Simulation summary

We ran PBE0-D3(BJ)//ωB97X-D3(BJ) on the removal of CO from gaseous Pt(CO)₃(NH₃) to leave Pt(CO)₂(NH₃) (remark: not checked against measurements) and found that its energy required to break the bond at T = 0 K is 0.84 eV. We ran ωB97M-V//ωB97X-D3(BJ) on the gas-phase dissociation Ti(NH2)3(NMe2) → Ti(NH2)2(NMe2) + NH2 (remark: not checked against measurements) and found that its energy required to break the bond at T = 0 K is 3.58 eV. We ran r2SCAN-D4//ωB97X-D3(BJ) on the gas-phase dissociation B(NMe3) → B + NMe3 (remark: not checked against measurements) and found that its energy required to break the bond at T = 0 K is 1.11 eV. When the removal of NH₃ from gaseous Mo(CO)₂(NH₃) to leave Mo(CO)₂ is calculated with PBE0-D3(BJ)//ωB97X-D3(BJ) (remark: not checked against measurements; a ground state's spin is unsure), the energy required to break the bond at T = 0 K is 1.23 eV.